First-principles data

Be1 Te2 Zn1 (space group Pmc21) by hybrid DFT (HSE06) → volume 25.5 Å³ per atom
Ge2 Se8 Si1 Sn1 (space group P-4) by DFT (PBEsol) → volume 27.5 Å³ per atom
Br5 Cl1 Hf1 Zr1 (space group Cm) by DFT (LDA) (remark: doubtful: it includes the strain energy of another functional's geometry) → enthalpy of formation -1.73 eV atom⁻¹
MgZnS2 (space group P-4m2) by hybrid DFT (HSE06) → calculated band gap E_g 3.84 eV
Al5 Ru1 Ta1 Ti1 (space group P4/mmm) by DFT (PBEsol) → enthalpy of formation -0.29 eV atom⁻¹
Ta2PtPd (space group Cmmm) by r2SCAN+rVV10 → enthalpy of formation -0.50 eV atom⁻¹
Ca1 O3 (space group Aea2) by SevenNet-0+D3(BJ) (machine-learned potential) → K_0 70 GPa
NbTa2W3 (space group P-3m1) by PET-OMat-S (machine-learned potential) → elastic tensor component C44 71.64 GPa, Voigt-Reuss-Hill Poisson ratio ν_VRH 0.368, longitudinal sound speed in the polycrystalline material 4.466 km s⁻¹, polycrystalline shear wave velocity 2.038 km s⁻¹, Debye temperature derived from elastic moduli 265.7 K